First-principles data

## rutile SnO₂ in P4₂/mnm, Hg substitutional on Sn (HgSn), charge 0, spin 1, about D2h symmetry, nucleus: Sn with 6 O at 2.05 to 2.07 Å, 3.75 Å from the atom with the most spin, mean of 4 alike
DFT-HSE06 results
remark: the isotropic part lacks core polarization
principal ¹¹⁹Sn hyperfine value (smallest in size): 50.1 MHz
principal ¹¹⁹Sn hyperfine value (middle in size): 54.4 MHz
principal ¹¹⁹Sn hyperfine value (largest in size): 55.3 MHz